DFT results

## VW$_4$NbC$_6$ (space group P-6m2, No. 187)
HSE06 results
theoretical VBM–CBM gap: 0.00 eV

## SrBa$_3$Te$_2$Br$_4$ (space group Pm, No. 6)
r2SCAN0 results
theoretical VBM–CBM gap: 4.39 eV

## Hg2AlBiO6 (space group R3), on the lattice of Cd2AlBiO6
HSE06 results
theoretical VBM–CBM gap: 1.39 eV

## LuMoN3 (space group Cmcm)
sX-LDA results
theoretical VBM–CBM gap: 1.15 eV

## stannite SnHgCu$_2$Te$_4$, +2.25% biaxial strain in the (001) plane, other dimensions held
HSE06 results
theoretical VBM–CBM gap: 0.32 eV

## Bi$_2$O$_2$Se (space group I4/mmm, No. 139), +3% biaxial strain in the (110) plane, other dimensions held
HSE06 results
theoretical VBM–CBM gap: 0.93 eV

## LiNbO2 (space group P63/mmc), +1% biaxial strain in the (10-10) plane
HSE06 results
theoretical VBM–CBM gap: 2.34 eV

## LiC$_2$O$_2$ (space group C2/m, No. 12), -1% biaxial strain in the (010) plane
MS2 results
theoretical VBM–CBM gap: 2.73 eV

## CoMn (space group Pmma, No. 51), -0.5% biaxial strain in the (001) plane
optB88-vdW results
theoretical VBM–CBM gap: 0.00 eV

## B$_3$PAsSb (space group P3m1, No. 156), -0.75% biaxial strain in the (0001) plane
r2SCAN results
theoretical VBM–CBM gap: 0.58 eV

## CuRh$_2$Mo (space group I4/mmm, No. 139)
r2SCAN results
theoretical VBM–CBM gap: 0.00 eV

## In$_3$TeIS (space group P3m1, No. 156)
r2SCAN results
theoretical VBM–CBM gap: 0.00 eV

## YSc$_3$O$_6$ (space group R-3, No. 148)
r2SCAN results
theoretical VBM–CBM gap: 4.62 eV

## Zn$_2$As$_3$Br (space group C2/c, No. 15)
TASK results
theoretical VBM–CBM gap: 2.11 eV

## Cd$_3$Hg$_2$S$_4$Se (space group R3m, No. 160), on the lattice of Hg2Zn3S4Se
HSE06 results
theoretical VBM–CBM gap: 0.95 eV

## VTaCSe$_2$ (space group P3m1, No. 156), on the lattice of TaNbCSe2
HSE06+D3(BJ) results
theoretical VBM–CBM gap: 0.00 eV